Compound & Space group & Method & Result & observed \\
\hline
BaCaGa4O8 & Imm2 & the RPA on formation and cohesion (on PBEsol's orbitals) & RPA cohesive energy 4.83 eV per atom; RPA energy of formation ΔEf -2.47 eV per atom & - \\
LiBa2In & Fm-3m & the RPA on formation and cohesion (on PBEsol's orbitals) & RPA cohesive energy 2.08 eV per atom & - \\
Sc2Au2In & P4/mbm & the RPA on formation and cohesion (on PBEsol's orbitals) & RPA cohesive energy 3.98 eV per atom & - \\
CsCl-type SnTe & - & the RPA on formation and cohesion (on PBEsol's orbitals) & RPA cohesive energy 2.69 eV per atom & SnTe (Fm-3m): cohesive energy = 568 kJ/mol (heats of formation) \\